Within r²SCAN, a (3 1 1)-oriented cubic O3 W1 surface (Fd-3m, no. 227) (remark: may be polar) is found to have a surface energy of 0.82 J/m².

Within r²SCAN, a (20-23)-oriented hexagonal N2 Nb1 Zr1 surface (P63/mmc, no. 194) is found to have a surface energy of 1.71 J/m².

Within r²SCAN, a (01-12)-oriented rhombohedral Al15 La16 O48 Sb1 surface (R3, no. 146) (remark: may be polar) is found to have a surface energy of 1.59 J/m².

Within r2SCAN+rVV10, a (01-12)-oriented rhombohedral F6 N1 O1 P1 surface (R3, no. 146) (remark: perhaps lowered by a distortion) is found to have a surface energy of 0.16 J/m².